{"compound": "MgCdZnSe2S", "space_group": "P1", "system": "P1 ordered phase, 50% dissimilar pairs", "method": "r²SCAN", "volume [Å3/atom]": 24.6}